Simulation summary

crystal, symmetry, functional, remark, mixing energy relative to LiGaS2 and LiGaSe2 in the I-42d structure [meV atom⁻¹]
GaLiSeS, #24, AM05, doubtful: it includes the strain energy of another functional's geometry, 4.468